Calculated properties

We ran HSE on orthorhombic CaYC4 (Cmmm) and found that its calculated band gap is 0.00 eV.